compound & space group & method & result \\
\hline
Nb1 O4 Ru1 & Pc, monoclinic & r²SCAN & magnetic energy difference ΔE = E_other − EFM (lowest-energy other order) -14 meV per magnetic atom \\
Fe5 Mn3 & P4/mmm, tetragonal & r²SCAN & maximum atomic magnetic moment μ_max 3.50 Bohr magnetons; magnetisation μ0M 1.92 T; magnitude of the spin polarization at the Fermi level 44 % \\
As2 K1 Pt2 & P4/nmm, tetragonal & r²SCAN & volume 20.2 Å3/atom \\
Hg1 Pd1 & Cmcm, orthorhombic & r²SCAN & net magnetic moment μ 0.00 μB/atom \\